Computed values

Crystal & System & Functional & Remark & ⁷¹Ga C_Q [MHz] \\
\hline
amorphous InGaZnO4 (cooled at 270 K/ps) & Ga atom (bonded to 4 O; 3.91 Å from the defect) at an O vacancy (charge 0; the missing O was bonded to 2 In and 1 Ga; nearest metals In at 1.0 Å, In at 2.2 Å, Ga at 2.9 Å, Ga at 3.4 Å and Zn at 3.7 Å) & HSE06 on r2SCAN geometries & such values missed their lab check; a learned potential made the glass; the structure isn't a minimum in HSE06 & 24.9 \\